Simulation summary

PBEsol run on tetragonal (P42/nmc) Hf0.5Zr0.5O2 with Be on 3.12% of the cation sites and compensating vacancies on 1.56% of the O sites, clamped to the polar phase's (111) plane at 0% biaxial strain, in its own lowest orientation, one quasi-random Zr16Hf15BeO63 cell (remark: not checked against measurements; the tetragonal cell is distorted, and is tetragonal only on average) finished: shortest axis of the pseudocubic unit cell = 5.061 Å, b_pc (a_pc ≤ b_pc ≤ c_pc) = 5.090 Å, longest pseudocubic lattice parameter = 5.141 Å
r²SCAN run on tetragonal (P42/nmc) HfO2 with La on 12.5% of the cation sites and W on 6.25% of the cation sites, stress-free, one quasi-random Hf26La4W2O64 cell (remark: not checked against measurements; the tetragonal cell is distorted, and is tetragonal only on average) finished: shortest axis of the pseudocubic unit cell = 5.136 Å, b_pc (a_pc ≤ b_pc ≤ c_pc) = 5.150 Å, longest pseudocubic lattice parameter = 5.341 Å
r2SCAN+rVV10 run on 6.25% Ce-substituted monoclinic HfO₂, P21/c, with dopant layers occupying successive neighbouring cation planes perpendicular to c of the polar phase, Hf₃₀Ce₂O₆₄ supercell, cell shape and volume relaxed to zero stress finished: shortest axis of the pseudocubic unit cell = 5.117 Å, b_pc (a_pc ≤ b_pc ≤ c_pc) = 5.210 Å, longest pseudocubic lattice parameter = 5.282 Å
r²SCAN run on ZrO₂ + 3.12 at.% Ca (cation basis), orthorhombic Pbca, antipolar, with 1.56% of O sites empty to balance the dopant charge, in-plane lattice fixed to the polar phase's (001) plane at +3% biaxial strain, most stable orientation of this phase, one Zr₃₁CaO₆₃ special quasirandom structure (remark: not checked against measurements) finished: shortest axis of the pseudocubic unit cell = 4.936 Å, b_pc (a_pc ≤ b_pc ≤ c_pc) = 5.228 Å, longest pseudocubic lattice parameter = 5.447 Å
PBEsol run on tetragonal (P42/nmc) ZrO2 with Y on 6.25% of the cation sites and Nb on 6.25% of the cation sites, clamped to the polar phase's (001) plane at 0% biaxial strain, in its own lowest orientation, one quasi-random Zr28Y2Nb2O64 cell (remark: not checked against measurements) finished: shortest axis of the pseudocubic unit cell = 5.059 Å, b_pc (a_pc ≤ b_pc ≤ c_pc) = 5.074 Å, longest pseudocubic lattice parameter = 5.262 Å
LDA run on monoclinic (P21/c) ZrO2 with S on 3.12% of the anion sites, Zr₃₂O₆₂S₂ supercell, cell shape and volume relaxed to zero stress (remark: not checked against measurements) finished: shortest axis of the pseudocubic unit cell = 5.097 Å, b_pc (a_pc ≤ b_pc ≤ c_pc) = 5.194 Å, longest pseudocubic lattice parameter = 5.238 Å
r2SCAN+rVV10 run on Mg-doped polar orthorhombic ZrO₂ (Pca2₁) with Mg on 3.12% of cation sites and charge-compensating vacancies on 1.56% of O sites, in-plane lattice fixed to the polar phase's (111) plane at +3% biaxial strain, most stable orientation of this phase, one Zr₃₁MgO₆₃ special quasirandom structure (remark: not checked against measurements; the best-oriented polar phase is strongly distorted) finished: shortest axis of the pseudocubic unit cell = 5.125 Å, b_pc (a_pc ≤ b_pc ≤ c_pc) = 5.131 Å, longest pseudocubic lattice parameter = 5.326 Å
PBEsol run on tetragonal (P42/nmc) Hf0.5Zr0.5O2 with Sc on 6.25% of the cation sites and F on 3.12% of the anion sites, stress-free, one quasi-random Hf15Zr15Sc2O62F2 cell (remark: not checked against measurements) finished: shortest axis of the pseudocubic unit cell = 5.062 Å, b_pc (a_pc ≤ b_pc ≤ c_pc) = 5.063 Å, longest pseudocubic lattice parameter = 5.178 Å
PBEsol run on monoclinic (P21/c) ZrO2 with Ce on 12.5% of the cation sites, stress-free, one quasi-random Zr28Ce4O64 cell finished: shortest axis of the pseudocubic unit cell = 5.194 Å, b_pc (a_pc ≤ b_pc ≤ c_pc) = 5.236 Å, longest pseudocubic lattice parameter = 5.357 Å
r2SCAN+rVV10 run on polar orthorhombic (Pca21) ZrO₂ with Ti on 6.25% of the cation sites, in-plane lattice fixed to the polar phase's (001) plane at 0% biaxial strain, most stable orientation of this phase, one Zr₃₀Ti₂O₆₄ special quasirandom structure (remark: not checked against measurements) finished: shortest axis of the pseudocubic unit cell = 5.040 Å, b_pc (a_pc ≤ b_pc ≤ c_pc) = 5.069 Å, longest pseudocubic lattice parameter = 5.264 Å
LDA run on antipolar o-HfO₂ (Pbca) with 3.12% of cation sites occupied by Y and 3.12% by Nb, fully relaxed, single Hf₃₀YNbO₆₄ SQS (remark: not checked against measurements) finished: shortest axis of the pseudocubic unit cell = 4.954 Å, b_pc (a_pc ≤ b_pc ≤ c_pc) = 5.007 Å, longest pseudocubic lattice parameter = 5.180 Å
LDA run on polar orthorhombic (Pca21) Hf₀.₅Zr₀.₅O₂ with Ti on 6.25% of the cation sites, in-plane lattice fixed to the polar phase's (001) plane at -3% biaxial strain, most stable orientation of this phase, one Hf₁₅Zr₁₅Ti₂O₆₄ special quasirandom structure (remark: not checked against measurements) finished: shortest axis of the pseudocubic unit cell = 4.827 Å, b_pc (a_pc ≤ b_pc ≤ c_pc) = 5.030 Å, longest pseudocubic lattice parameter = 5.239 Å
PBEsol run on lanthanum–yttrium co-doped tetragonal ZrO₂ (P42/nmc), on 3.12% and 3.12% of cation sites respectively, with 1.56% of O sites vacant as compensation, fully relaxed, single Zr₃₀LaYO₆₃ SQS (remark: not checked against measurements) finished: shortest axis of the pseudocubic unit cell = 5.095 Å, b_pc (a_pc ≤ b_pc ≤ c_pc) = 5.098 Å, longest pseudocubic lattice parameter = 5.183 Å
r2SCAN+rVV10 run on Lu-doped Pbcn HfO₂ (6.25 cat.% Lu) with compensating O vacancies on 1.56% of O sites, fully relaxed, single Hf₃₀Lu₂O₆₃ SQS (remark: not checked against measurements) finished: shortest axis of the pseudocubic unit cell = 4.955 Å, b_pc (a_pc ≤ b_pc ≤ c_pc) = 5.192 Å, longest pseudocubic lattice parameter = 5.640 Å
PBEsol run on Hf₀.₂₅Zr₀.₇₅O₂ with the monoclinic P21/c structure and 3.12% cationic substitution by Ge, fully relaxed, single Zr₂₄Hf₇GeO₆₄ SQS (remark: not checked against measurements) finished: shortest axis of the pseudocubic unit cell = 5.114 Å, b_pc (a_pc ≤ b_pc ≤ c_pc) = 5.179 Å, longest pseudocubic lattice parameter = 5.304 Å
LDA run on strontium-doped tetragonal Hf₀.₅Zr₀.₅O₂ (space group P42/nmc) with Sr on 6.25% of its cation sites and compensating vacancies on 3.12% of its O sites, in-plane lattice fixed to the polar phase's (001) plane at -2% biaxial strain, most stable orientation of this phase, one Hf₁₅Zr₁₅Sr₂O₆₂ special quasirandom structure (remark: not checked against measurements; the tetragonal cell is distorted, and is tetragonal only on average) finished: shortest axis of the pseudocubic unit cell = 4.902 Å, b_pc (a_pc ≤ b_pc ≤ c_pc) = 5.115 Å, longest pseudocubic lattice parameter = 5.157 Å
PBEsol run on antipolar orthorhombic (Pbca) ZrO₂ doped with 9.38 cat.% Si, fully relaxed, single Zr₂₉Si₃O₆₄ SQS (remark: not checked against measurements) finished: shortest axis of the pseudocubic unit cell = 4.997 Å, b_pc (a_pc ≤ b_pc ≤ c_pc) = 5.078 Å, longest pseudocubic lattice parameter = 5.191 Å
r²SCAN run on Er-doped monoclinic ZrO₂ (P21/c) with Er on 6.25% of cation sites and charge-compensating vacancies on 1.56% of O sites, fully relaxed, single Zr₃₀Er₂O₆₃ SQS (remark: not checked against measurements) finished: shortest axis of the pseudocubic unit cell = 5.185 Å, b_pc (a_pc ≤ b_pc ≤ c_pc) = 5.227 Å, longest pseudocubic lattice parameter = 5.352 Å
r²SCAN run on antipolar Pbca phase of HfO₂ with 6.25% of the cations replaced by Y, another 3.12% by Ti and 1.56% of the O atoms removed for charge compensation, fully relaxed, single Hf₂₉Y₂TiO₆₃ SQS (remark: not checked against measurements) finished: shortest axis of the pseudocubic unit cell = 5.034 Å, b_pc (a_pc ≤ b_pc ≤ c_pc) = 5.067 Å, longest pseudocubic lattice parameter = 5.239 Å
HSE06 run on zinc-doped tetragonal ZrO₂ (space group P42/nmc) with Zn on 3.12% of its cation sites and compensating vacancies on 1.56% of its O sites, fully relaxed, single Zr₃₁ZnO₆₃ SQS (remark: not checked against measurements) finished: shortest axis of the pseudocubic unit cell = 5.078 Å, b_pc (a_pc ≤ b_pc ≤ c_pc) = 5.078 Å, longest pseudocubic lattice parameter = 5.194 Å
LDA run on Sr-doped polar orthorhombic ZrO₂ (Pca2₁) with Sr on 3.12% of cation sites and charge-compensating vacancies on 1.56% of O sites, in-plane lattice fixed to the polar phase's (111) plane at +2% biaxial strain, most stable orientation of this phase, one Zr₃₁SrO₆₃ special quasirandom structure (remark: not checked against measurements) finished: shortest axis of the pseudocubic unit cell = 5.063 Å, b_pc (a_pc ≤ b_pc ≤ c_pc) = 5.085 Å, longest pseudocubic lattice parameter = 5.262 Å
r2SCAN+rVV10 run on HfO₂ + 6.25 at.% Yb (cation basis), orthorhombic Pbca, antipolar, with 1.56% of O sites empty to balance the dopant charge, fully relaxed, single Hf₃₀Yb₂O₆₃ SQS (remark: not checked against measurements) finished: shortest axis of the pseudocubic unit cell = 5.004 Å, b_pc (a_pc ≤ b_pc ≤ c_pc) = 5.073 Å, longest pseudocubic lattice parameter = 5.230 Å
r²SCAN run on Hf₀.₅Zr₀.₅O₂, tetragonal, S.G. P42/nmc, 6.25% of cation sites occupied by Si, in-plane lattice fixed to the polar phase's (001) plane at 0% biaxial strain, most stable orientation of this phase, one Hf₁₅Zr₁₅Si₂O₆₄ special quasirandom structure (remark: not checked against measurements; the tetragonal cell is distorted, and is tetragonal only on average) finished: shortest axis of the pseudocubic unit cell = 5.034 Å, b_pc (a_pc ≤ b_pc ≤ c_pc) = 5.055 Å, longest pseudocubic lattice parameter = 5.320 Å
PBEsol run on scandium-doped tetragonal HfO₂ (space group P42/nmc) with Sc on 6.25% of its cation sites and compensating vacancies on 1.56% of its O sites, in-plane lattice fixed to the polar phase's (111) plane at -3% biaxial strain, most stable orientation of this phase, one Hf₃₀Sc₂O₆₃ special quasirandom structure (remark: not checked against measurements; the tetragonal cell is distorted, and is tetragonal only on average) finished: shortest axis of the pseudocubic unit cell = 5.104 Å, b_pc (a_pc ≤ b_pc ≤ c_pc) = 5.107 Å, longest pseudocubic lattice parameter = 5.237 Å
LDA run on Sr-doped monoclinic Hf₀.₅Zr₀.₅O₂ (P21/c) with Sr on 3.12% of cation sites and charge-compensating vacancies on 1.56% of O sites, in-plane lattice fixed to the polar phase's (001) plane at -2% biaxial strain, most stable orientation of this phase, one Zr₁₆Hf₁₅SrO₆₃ special quasirandom structure (remark: not checked against measurements) finished: shortest axis of the pseudocubic unit cell = 4.903 Å, b_pc (a_pc ≤ b_pc ≤ c_pc) = 5.103 Å, longest pseudocubic lattice parameter = 5.319 Å
r²SCAN run on tetragonal (P42/nmc) HfO2 with Si on 6.25% of the cation sites and uncompensated vacancies on 3.12% of the O sites, stress-free, one quasi-random Hf30Si2O62 cell (remark: not checked against measurements) finished: shortest axis of the pseudocubic unit cell = 5.024 Å, b_pc (a_pc ≤ b_pc ≤ c_pc) = 5.046 Å, longest pseudocubic lattice parameter = 5.199 Å
r2SCAN+rVV10 run on tetragonal (P42/nmc) ZrO2 with Si on 6.25% of the cation sites, clamped to the polar phase's (111) plane at -2% biaxial strain, in its own lowest orientation, one quasi-random Zr30Si2O64 cell (remark: not checked against measurements) finished: shortest axis of the pseudocubic unit cell = 5.051 Å, b_pc (a_pc ≤ b_pc ≤ c_pc) = 5.052 Å, longest pseudocubic lattice parameter = 5.240 Å
r2SCAN+rVV10 run on Fe-doped monoclinic HfO₂ (P21/c) with Fe on 12.5% of cation sites and charge-compensating vacancies on 3.12% of O sites, fully relaxed, single Hf₂₈Fe₄O₆₂ SQS (remark: not checked against measurements) finished: shortest axis of the pseudocubic unit cell = 5.087 Å, b_pc (a_pc ≤ b_pc ≤ c_pc) = 5.141 Å, longest pseudocubic lattice parameter = 5.273 Å
r2SCAN+rVV10 run on Hf₀.₅Zr₀.₅O₂ + 6.25 at.% Sc (cation basis), orthorhombic Pbca, antipolar, with 1.56% of O sites empty to balance the dopant charge, in-plane lattice fixed to the polar phase's (001) plane at +1% biaxial strain, most stable orientation of this phase, one Hf₁₅Zr₁₅Sc₂O₆₃ special quasirandom structure (remark: not checked against measurements) finished: shortest axis of the pseudocubic unit cell = 4.981 Å, b_pc (a_pc ≤ b_pc ≤ c_pc) = 5.090 Å, longest pseudocubic lattice parameter = 5.293 Å
PBEsol run on antipolar o-HfO₂ (Pbca) with 12.5% of cation sites occupied by Ga and 12.5% by Nb, fully relaxed, single Hf₂₄Ga₄Nb₄O₆₄ SQS (remark: not checked against measurements) finished: shortest axis of the pseudocubic unit cell = 4.945 Å, b_pc (a_pc ≤ b_pc ≤ c_pc) = 5.011 Å, longest pseudocubic lattice parameter = 5.171 Å
r2SCAN+rVV10 run on Hf₀.₅Zr₀.₅O₂, tetragonal, S.G. P42/nmc, 6.25% of cation sites occupied by Ge, in-plane lattice fixed to the polar phase's (111) plane at +1% biaxial strain, most stable orientation of this phase, one Hf₁₅Zr₁₅Ge₂O₆₄ special quasirandom structure (remark: not checked against measurements; the tetragonal cell is distorted, and is tetragonal only on average) finished: shortest axis of the pseudocubic unit cell = 5.045 Å, b_pc (a_pc ≤ b_pc ≤ c_pc) = 5.094 Å, longest pseudocubic lattice parameter = 5.217 Å
PBEsol run on antipolar orthorhombic (Pbca) Hf0.5Zr0.5O2 with Gd on 6.25% of the cation sites and compensating vacancies on 1.56% of the O sites, clamped to the polar phase's (001) plane at -3% biaxial strain, in its own lowest orientation, one quasi-random Hf15Zr15Gd2O63 cell (remark: not checked against measurements) finished: shortest axis of the pseudocubic unit cell = 4.901 Å, b_pc (a_pc ≤ b_pc ≤ c_pc) = 5.101 Å, longest pseudocubic lattice parameter = 5.300 Å